DFT results

compound & space group & system & method & remark & calculated band gap [eV] \\
\hline
CrFe2Rh & I-4m2 & - & optB86b-vdW & doubtful & 0.0 \\
MgB2GeO6 & R-3 & 2 GPa & DFT (PBEsol) & - & 4.5 \\
Ti4Sn3SrO12 & Amm2 & -1% [010] uniaxial strain & M06-SX & - & 2.8 \\
NbSe2Cl2 & - & two-dimensional structure, +1% in-plane uniaxial strain perpendicular to the shortest lattice vector & HLE17 & - & 1.4 \\
Mo2CoSi2 & C2/m & - & r2SCAN+rVV10 & - & 0.0 \\
Lu6TeO12 & R-3 & - & hybrid DFT (HSE06) & doubtful: two programs disagree under PBEsol & 4.6 \\
C10H8I2N2Pt & C2/c & - & rev-vdW-DF2 & - & 1.5 \\
HgSn3STe3 & R3m & - & hybrid DFT (HSE06) & - & 0.0 \\
NbCr3Ag2S8 & R-3m & magnetic ordering: UUD & r2SCAN-L & - & 0.0 \\
Al5Ti4Rh & P4/mmm & - & hybrid DFT (HSE06) & - & 0.0 \\
Al4Cu2Rh & Cmmm & - & MS0 & - & 0.0 \\
C4H8N3O4As & P1 & 0.5 GPa & N12 & - & 3.5 \\
GaAlFe2Cr4 & Pmmn & - & DFT (LDA) & - & 0.0 \\
CSe2 & P42/mnm & at 2 GPa, started as P42/mnm & HSE06+D3 & - & 2.5 \\
Ti2TaSe4Te2 & P3m1 & +1% (0001) biaxial strain & rMS-RPBEl & - & 0.0 \\
FePt4Pd & P4/mmm & spins up-up-down & DFT (r2SCAN) & - & 0.0 \\